Computed values

formula; symmetry; method; mean Fermi velocity [10⁵ m/s]
PtGeSeTe; P4/mmm; r²SCAN; 10.17